Simulation summary

C₆H₅NO₃ [P2₁/m], at a pressure of 1 GPa by HSE06+D3 -> calculated band gap 3.79 eV